Calculated properties

Crystal, Symmetry, Case, Theory, Lattice constant a [Å], Lattice constant c [Å], Mean distance from the doped site to its 4 nearest neighbours [Å], Change in volume per atom [%]
YBi2O4Cl, P4/mmm, "Cd substituting for Bi, 1 in 8", DFT-PBE, 3.904, 9.026, 2.284, -0.193